ilmenite TiCdO3
functional: r²SCAN
remark: doubtful: it includes the strain energy of another functional's geometry
energy difference ΔE with respect to the Imma phase: -36.91 meV atom⁻¹

PbBaO3 in Imma, C2/m starting geometry
functional: AM05
energy difference ΔE with respect to the Imma phase: 0.00 meV atom⁻¹

sellaite (MgF2)
functional: PBE
energy difference ΔE with respect to the Imma phase: -95.73 meV atom⁻¹

Sn2MgO4 in R3m
functional: r²SCAN
remark: doubtful: it includes the strain energy of another functional's geometry
energy difference ΔE with respect to the Imma phase: 153.5 meV atom⁻¹

α-quartz SiO2 in P3221
functional: non-SCC DFTB (tight binding)
energy difference ΔE with respect to the Imma phase: -10.03 meV atom⁻¹

Ca3GeS in Pnma
functional: r2SCAN+SOC
remark: doubtful: it includes the strain energy of another functional's geometry
energy difference ΔE with respect to the Imma phase: -64.90 meV atom⁻¹

cubic AlLaO3
functional: r²SCAN
remark: doubtful: it includes the strain energy of another functional's geometry
energy difference ΔE with respect to the Imma phase: 1.28 meV atom⁻¹

cubic SrSnO3 in Pm-3m
functional: rigid-ion Morse (force field)
energy difference ΔE with respect to the Imma phase: 3.84 meV atom⁻¹

LaTiNO2 in I212121
functional: PBE
remark: doubtful: it includes the strain energy of another functional's geometry
energy difference ΔE with respect to the Imma phase: -54.05 meV atom⁻¹

HfPbO3 in I4/mcm
functional: LAK
remark: doubtful: it includes the strain energy of another functional's geometry
energy difference ΔE with respect to the Imma phase: 5.04 meV atom⁻¹

cubic SrZrO3 in Pm-3m
functional: rigid-ion Morse (force field)
energy difference ΔE with respect to the Imma phase: 16.94 meV atom⁻¹

SnBaO3 in Imma, Pnma symmetry before optimization
functional: r²SCAN
remark: doubtful: it includes the strain energy of another functional's geometry
energy difference ΔE with respect to the Imma phase: 0.14 meV atom⁻¹

spinel SnCd2O4
functional: SevenNet-l3i5 (machine-learned potential)
energy difference ΔE with respect to the Imma phase: 100.0 meV atom⁻¹

MoW in Cmmm
functional: EAM (force field)
energy difference ΔE with respect to the Imma phase: -4.09 meV atom⁻¹

SrRuO3 in Cmcm
functional: PBE
remark: doubtful: it includes the strain energy of another functional's geometry
energy difference ΔE with respect to the Imma phase: 39.23 meV atom⁻¹